Computed values

A P$_\text{In}$-O$_\text{P}$ pair in ZB InP (charge +1, C3v symmetry, local vibrational mode: the 7th highest of 7 found about its light atoms, 2-fold degenerate, in a phonon gap) was studied in DFT-r2SCAN (remark: further local modes may be missing), where its KE(defect P)/KE(mode) equals 0.25, its fraction of the mode's kinetic energy on one P atom 2.27 Å from the defect P (largest among 3 such atoms) equals 0.09, its E$_{kin}$(atom)/E$_{kin}$(mode) for P at 2.27 Å from the defect P (rank 2 of 3 such atoms, largest share first) equals 0.09, its 3rd largest fractional contribution to the kinetic energy of the mode among the 3 phosphorus atoms 2.27 Å from the defect's phosphorus atom equals 0.08, its largest single-atom fractional contribution to the kinetic energy of the mode among 3 nearby indium atoms equals 0.04 and its squared amplitude of the normalised mass-weighted eigenvector on a nearby In atom (2nd largest value among 3 such atoms) equals 0.04.
Within DFT-r2SCAN, a N$_\text{i}$-N$_\text{C}$ pair in 4H-SiC [P6$_3$mc] (4H polytype, charge +1, Cs symmetry, local vibrational mode: the 4th highest of 5, in a phonon gap) is found to have a modal KE fraction (nearby Si, lower value of 2) of 0.05.
A B$_\text{Ga}$-As$_\text{N}$ pair in hexagonal GaN (charge +2, C1 symmetry, local vibrational mode: the highest of 8) was studied in DFT-r2SCAN, where its KE(defect B)/KE(mode) equals 0.63, its mode kinetic energy fraction on N at 1.53 Å from the defect's B equals 0.18, its mode kinetic energy fraction on N at 1.54 Å from the defect's B equals 0.13 and its angle of the mode eigenvector to the crystallographic c axis at the defect's boron atom equals 39 degrees.
Within DFT-r2SCAN, a Be$_\text{Ga}$-As$_\text{Ga}$ pair in cubic GaAs (charge +1, Cs symmetry, local vibrational mode: the highest of 3) is found to have a KE(defect Be)/KE(mode) of 0.93, a proportion of the vibrational mode's kinetic energy carried by an As neighbour 2.27 Å away from the Be of the defect (greater share of 2 such neighbours) of 0.03, a mode kinetic energy fraction on As at 2.27 Å from the defect Be atom (lower value of 2 such neighbors) of 0.03 and an angular deviation from ⟨110⟩ of the motion of the beryllium atom in the defect of 0 degrees.
Within DFT-r2SCAN, an O$_\text{Se}$-Cl$_\text{Se}$ pair in 2H-WSe$_2$ (2H polytype, at the measured lattice, charge +1, C3v symmetry, local vibrational mode: the highest of 4) is found to have a KE(defect O)/KE(mode) of 0.90, a KE(defect Cl)/KE(mode) of 0.05 and an angle of the mode eigenvector to the crystallographic c axis at the defect's oxygen atom of 0 degrees.
A H$_\text{i}$-H$_\text{i}$ pair in α-SnO [P4/nmm] (charge +2, C1 symmetry, local vibrational mode: the 5th highest of 6, a bend or wag of H across its bond to O) was studied in DFT-r2SCAN (remark: the structure may be metastable in r2SCAN), where its fraction of the mode's kinetic energy on the defect H atom that is farther from its nearest O equals 0.93, its mode kinetic energy fraction on O at 0.99 Å from the defect's H equals 0.05 and its tilt of the mode eigenvector away from the c axis at the defect H lying further from its nearest O neighbour equals 48 degrees.
O on P's site next to a vacancy of Ga in zinc-blende GaP [F-43m] (charge 0, C3v symmetry, local vibrational mode: the highest of 2, 2-fold degenerate) was studied in DFT-r2SCAN, where its KE(defect O)/KE(mode) equals 0.86.
Within DFT-r2SCAN, Si on Y's site next to interstitial O in cubic Y2O3 [Ia-3] (charge +1, C1 symmetry, local vibrational mode: the 4th highest of 5) is found to have a highest single-atom kinetic energy fraction of the mode among 3 O neighbors at 1.65 Å from the defect Si atom of 0.33, a kinetic energy distribution (KED) fraction for the 2nd most contributing of 3 O atoms located 1.65 Å from the defect Si of 0.28, a fraction of the mode's kinetic energy on an O atom 1.65 Å from the defect's Si (3rd largest fraction among 3 such atoms) of 0.24 and a KE(defect Si)/KE(mode) of 0.13.
Within DFT-r2SCAN, Sn on C's site next to interstitial H in C [Fd-3m] (charge +1, nearly C3v symmetry, local vibrational mode: the 2nd highest of 2, a bend or wag of H across its bond to C, 2-fold degenerate) is found to have a modal KE fraction (nearby C, 5th highest value of 5) of 0.04.
The point defect N$_\text{S}$ in 2H-WS$_2$ (2H polytype, at the measured lattice, charge 0, C3v symmetry, local vibrational mode: the 3rd highest of 3, mostly of atoms other than the defect's N, in a phonon gap) was studied in DFT-r2SCAN, where its kinetic energy fraction of the mode localised on the largest contributor of the 3 W neighbours at 2.01 Å from the defect N equals 0.28, its 2nd largest fractional contribution to the mode kinetic energy among the 3 W neighbours 2.01 Å away from the N of the defect equals 0.27 and its 3rd highest kinetic energy distribution (KED) fraction among the 3 tungsten atoms 2.01 Å from the defect's nitrogen equals 0.23.
Interstitial O next to interstitial O in bixbyite In2O3 [Ia-3] (charge -2, C1 symmetry, local vibrational mode: the highest of 5, mainly a stretch of O-O) was studied in DFT-r2SCAN, where its fractional contribution to the mode's kinetic energy from the defect's oxygen atom nearest to oxygen equals 0.50, its normalised kinetic energy distribution (KED) weight in the mode for a neighbouring O atom 1.50 Å away from the defect's O equals 0.50 and its angle of the motion from a ⟨110⟩ direction (for the defect's O nearest to O) equals 17 degrees.
A v$_\text{Al}$-O$_\text{As}$ pair in zinc-blende AlAs [F$\bar{4}$3m] (charge 0, C3v symmetry, local vibrational mode: the 3rd highest of 5, mostly of atoms other than the defect's O, 2-fold degenerate, in a phonon gap) was studied in DFT-r2SCAN (remark: the ground state's spin is unsure), where its modal KE fraction (nearby Al, 4th highest value of 4) equals 0.04.
A C$_\text{Al}$-C$_\text{Al}$ pair in α-Al$_2$O$_3$ [R$\bar{3}$c] (charge +4, Ci symmetry, local vibrational mode: the 5th highest of 6, mostly of atoms other than the defect's C and C) was studied in DFT-r2SCAN, where its highest single-atom kinetic energy fraction of the mode among 4 O neighbors at 1.32 Å from the defect C atom equals 0.17, its kinetic energy distribution (KED) fraction for the 2nd most contributing of 4 O atoms located 1.32 Å from the defect C equals 0.17, its fraction of the mode's kinetic energy on an O atom 1.32 Å from the defect's C (3rd largest fraction among 4 such atoms) equals 0.17, its fraction of the mode's kinetic energy on one O atom 1.32 Å from the defect C (4th largest among 4 such O atoms) equals 0.17, its proportion of the vibrational mode's kinetic energy carried by an O neighbour 1.26 Å away from the C of the defect (greater share of 2 such neighbours) equals 0.15 and its mode kinetic energy fraction on O at 1.26 Å from the defect C atom (lower value of 2 such neighbors) equals 0.14.
A S$_\text{O}$-Na$_\text{Zn}$ pair in wurtzite ZnO [P6$_3$mc] (charge +1, C1 symmetry, local vibrational mode: the 2nd highest of 3 found about its light atoms, in a phonon gap) was studied in DFT-r2SCAN, where its KE(defect S)/KE(mode) equals 0.62, its fraction of the mode's kinetic energy on a Zn atom 2.29 Å from the defect's S atom equals 0.14, its mode kinetic energy fraction on O at 1.72 Å from the defect's S equals 0.09, its fraction of the mode's kinetic energy on a Zn atom 2.31 Å from the defect's S atom equals 0.03 and its angle of the mode eigenvector to the crystallographic c axis at the defect's sulfur atom equals 56 degrees.
Within DFT-r2SCAN, a Sr$_\text{La}$-Si$_\text{La}$ pair in A-type La$_2$O$_3$ (charge 0, C1 but nearly Cs symmetry, local vibrational mode: the 4th highest of 4) is found to have a mode kinetic energy fraction on O at 1.66 Å from the defect's Si of 0.30, a proportion of the vibrational mode's kinetic energy carried by an O neighbour 1.65 Å away from the Si of the defect (greater share of 2 such neighbours) of 0.26, a KE(defect Si)/KE(mode) of 0.22, a mode kinetic energy fraction on O at 1.65 Å from the defect Si atom (lower value of 2 such neighbors) of 0.18 and an angle of the mode eigenvector to the crystallographic c axis at the defect's silicon atom of 12 degrees.
Within DFT-r2SCAN, a Ga$_\text{i}$-C$_\text{O}$ pair in β-Ga$_2$O$_3$ [C2/m] (charge +3, at a 3-fold site of O, C1 symmetry, local vibrational mode: the only one found about its light atoms) is found to have a KE(defect C)/KE(mode) of 0.83, a fraction of the mode's kinetic energy on a Ga atom 1.89 Å from the defect's C atom of 0.05 and a mode kinetic energy fraction on O at 1.55 Å from the defect's C of 0.03.
A v$_\text{In}$-Si$_\text{Ga}$ pair in CuAu-I ordered In$_{0.5}$Ga$_{0.5}$As [P$\bar{4}$m2] (In and Ga in alternate (001) planes (the real alloy is mostly random), charge 0, C1 symmetry, local vibrational mode: the highest of 3) was studied in DFT-r2SCAN, where its KE(defect Si)/KE(mode) equals 0.83, its mode kinetic energy fraction on As at 2.40 Å from the defect's Si equals 0.10, its mode kinetic energy fraction on As at 2.43 Å from the defect's Si equals 0.04 and its angle of the mode eigenvector to the crystallographic c axis at the defect's silicon atom equals 55 degrees.
A v$_\text{Cd}$-F$_\text{Te}$ pair in zinc-blende CdTe (charge -1, Cs symmetry, local vibrational mode: the 2nd highest of 2) was studied in DFT-r2SCAN, where its KE(defect F)/KE(mode) equals 0.62, its squared amplitude of the normalised mass-weighted eigenvector on a Cd atom 2.21 Å from the defect F, larger of 2 such values equals 0.18, its fraction of the mode's kinetic energy on a Cd atom 2.21 Å from the defect's F atom (smaller fraction of 2 such atoms) equals 0.18 and its angular deviation from ⟨100⟩ of the motion of the fluorine atom in the defect equals 12 degrees.
Within DFT-r2SCAN, a Sr$_\text{Zr}$-N$_\text{O}$ pair in baddeleyite (ZrO$_2$) (charge +3, at a 3-fold site of O, C1 symmetry, local vibrational mode: the highest of 2) is found to have a KE(defect N)/KE(mode) of 0.56, a proportion of the vibrational mode's kinetic energy carried by an O neighbour 1.27 Å away from the N of the defect (greater share of 2 such neighbours) of 0.29 and a mode kinetic energy fraction on O at 1.27 Å from the defect N atom (lower value of 2 such neighbors) of 0.15.
An O$_\text{S}$-Cl$_\text{S}$ pair in 2H-MoS$_2$ [P6$_3$/mmc] (2H polytype, at the measured lattice, charge +1, C3v symmetry, local vibrational mode: the highest of 3) was studied in DFT-r2SCAN, where its KE(defect O)/KE(mode) equals 0.80, its kinetic energy fraction of the mode localised on the largest contributor of the 3 Mo neighbours at 2.05 Å from the defect O equals 0.04, its 2nd largest fractional contribution to the mode kinetic energy among the 3 Mo neighbours 2.05 Å away from the O of the defect equals 0.04, its 3rd highest kinetic energy distribution (KED) fraction among the 3 molybdenum atoms 2.05 Å from the defect's oxygen equals 0.04, its fraction of the mode's kinetic energy on a nearby Cl atom equals 0.02 and its angle of the mode eigenvector to the crystallographic c axis at the defect's oxygen atom equals 0 degrees.